Computed values

the gas-phase dissociative ionization e⁻ + AsI → As + I⁺ + 2 e⁻ | r²SCAN-D4//ωB97X-D3(BJ) (remark: not checked against measurements) | thermochemical threshold energy at 0 K: 12.64 eV
bare (111)-oriented iridium surface, Cl atom (bonded to Zr) of intact adsorbed ZrCl4, surface coverage 0.98 nm⁻² | PBEsol ΔSCF on r²SCAN+rVV10 geometries (remark: its lab check passed, but had no case like this) | core-level Cl 2p3/2 binding energy (from the Fermi level, calibrated to one measured line): 198.05 eV
the aqueous half-reaction [AsO(OH)3] + 2 H⁺ + 2 e⁻ ⇌ [As(OH)3] + H2O | ωB97M-V/C-PCM//B3LYP-D4 with no outer waters (remark: the same calculation in ωB97M-V/SMD missed its lab check) | standard reduction potential vs SHE: 0.69 V
CH3CHCH* → CH3CCH* + H* on Co(0001) | RPBE//rev-vdW-DF2 (remark: not checked against measurements) | reaction energy (each species adsorbed separately): -0.59 eV
baddeleyite-type HfO2, osmium on the hafnium site, ground-state structure at each charge state q | r2SCAN meta-GGA (remark: not checked against measurements) | transition level above valence band (0/-1): 2.86 eV | pressure coefficient of the transition level's height above the valence band (0/-1): 15 meV/GPa | pressure coefficient of the transition level's depth below the conduction band (0/-1): -10 meV/GPa
diamond cubic Si, nitrogen–carbon defect pair (N_Si–C_Si), charge 0, spin 1/2, about C3v symmetry, nucleus: Si with 4 Si at 2.35 to 2.36 Å, 5.54 Å from the atom with the most spin, mean of 3 alike | HSE06 hybrid DFT (remark: sensitive to the k-mesh; rough, as it's sensitive to the k-mesh; the isotropic part lacks core polarization) | principal ²⁹Si hyperfine value (smallest in size): -4.96 MHz | principal ²⁹Si hyperfine value (middle in size): -5.40 MHz | principal ²⁹Si hyperfine value (largest in size): -10.9 MHz
unsupported 6-cation-layer Hf0.5Zr0.5O2 (010) slab cleaved from the monoclinic P21/c phase, ordering: alternating Hf/Zr planes, added O (as peroxide): 2 per face per cell, cell area: 27 Å² | one-shot HSE06 on r²SCAN+rVV10 orbitals and geometries (remark: not checked against measurements; the k-mesh can miss a band edge) | electron affinity (from the bulk band edge, mean of both faces): 3.46 eV
gaseous Me2S, name: dimethyl sulfide | binary-encounter-Bethe (BEB) theory on Hartree-Fock orbitals with an ωB97M-V threshold (remark: not checked against measurements) | electron-impact ionization rate coefficient (Maxwellian electrons, kT = 2 eV): 4.2e-16 m³/s | electron-impact ionization rate coefficient (Maxwellian electrons, kT = 3 eV): 2.7e-15 m³/s | electron-impact ionization rate coefficient (Maxwellian electrons, kT = 5 eV): 1.5e-14 m³/s | electron-impact ionization rate coefficient (Maxwellian electrons, kT = 10 eV): 7.2e-14 m³/s
Ge–O scission in SiGe oxide by F⁻(aq) (cluster model: Ge(OH)2F-OSiH3), extra explicit waters: 3, etchant: 1 M, mechanism: associative | r²SCAN-D4/SMD//B3LYP-D4 (remark: this method missed its lab check) | Gibbs energy of the third intermediate relative to the separated reactants (adduct, 25 °C): 6.0 kJ/mol | Gibbs energy of the fourth transition state relative to the separated reactants (Ge-O breaks, 25 °C): 9.7 kJ/mol | Gibbs energy of the product complex relative to the separated reactants (25 °C): -22.9 kJ/mol
CCCCC* dissociation into CCCC* and C* on the Si-terminated PtSi(011) surface (lattice parameters b < a < c) | harmonic transition-state theory on RPBE//rev-vdW-DF2 (remark: a much lower path may exist) | log10 of the forward rate constant in s⁻¹ (200 °C): -11.7 | log10 of the forward rate constant in s⁻¹ (300 °C): -7.4 | log10 of the forward rate constant in s⁻¹ (400 °C): -4.3 | log10 of the backward rate constant in s⁻¹ (300 °C, per site at unit coverages): 1.4
amorphous In-Ga oxide (In:Ga = 1:2), O atom (bonded to 1 In and 2 Ga; 2.98 Å from the defect) at interstitial H (charge -1; as H on metal; nearest metals Ga at 1.5 Å, Ga at 2.2 Å, Ga at 2.8 Å, Ga at 3.1 Å and Ga at 3.7 Å) | LAK on r²SCAN geometries (remark: such values missed their lab check; a learned potential made the glass; usually not the lowest form at this charge; includes a lasting rearrangement of the glass) | quadrupole coupling C_Q of ¹⁷O: 3.80 MHz
reaction cyclo[C(CH(CH3)2)CHCH2C(CH3)CHCH]* → cymene* + H* on Ru(0001), cymene: p-cymene | RPBE//rev-vdW-DF2 (remark: not checked against measurements) | reaction energy (each species adsorbed separately): -0.63 eV
amorphous SiO2 with 4.1 Si-CH3 per nm², etch step (*O)3Si(CH3) + HF(g) + H2O(g) → (*O)3SiF + CH4(g) + H2O(g) (HF replacing CH3, with H2O as the proton's relay), at the Si that starts bonded to O at 1.61, O at 1.64, O at 1.66 and C at 1.84 Å, whose 1.84 Å bond breaks, 1.45 nm² cell | transition-state theory on HSE06-D3(BJ)//r²SCAN+rVV10 (remark: r2SCAN+rVV10 missed its lab check on barriers; a lower path may exist; may include the release of crowding strain; one patch of a glass that a learned potential made; one site of one small amorphous model) | log10 of the rate constant of crossing the barrier in s⁻¹ (from the adsorbed state, 25 °C): -29.5 | log10 of the rate constant of crossing the barrier in s⁻¹ (from the adsorbed state, 250 °C): -11.9 | log10 of the rate constant of crossing the barrier in s⁻¹ (from the adsorbed state, 600 °C): -2.6
Si-rich a-SiN:H with 13 at.% H (Si52N56H16 model), reaction Si-Si + HF → Si-F + H-Si of one molecule with one Si-Si bond, at a representative 2.41 Å Si–Si bond, attacked Si coordinated by 1 H, 2 N and 1 Si, leaving Si by 3 N and 1 Si at 107°, 110° and 111° to the bond | r²SCAN+rVV10 (remark: barely checked against measurements; the glass is a bond-switching model; other bonds change too; probably about 0.2 eV too low, to judge by coupled cluster on molecules) | transition-state energy (relative to the free gas and the empty glass): 1.46 eV | activation barrier (from the molecule's lowest state beside the bond): 1.56 eV
wurtzite AlN, potassium on the aluminum site, charge state -2, free-carrier scattering neglected, directionally averaged | HSE06 (partly with r²SCAN force constants) + T-matrix and Boltzmann transport (remark: the same calculation in r2SCAN missed its lab check on dopants that give free carriers; the defect's scattering is probably a little low) | threshold defect concentration (lowering the lattice thermal conductivity at 300 K by 10%): 2.5e+18 cm⁻³ | threshold defect concentration (lowering the lattice thermal conductivity at 300 K by 50%): 4.5e+19 cm⁻³
zinc-blende AlP, interstitial sodium atom | DD-RSH-CAM (remark: a lower state may be missing; this method missed its lab check) | highest stable charge: 1 e | lowest stable charge: 0.00 e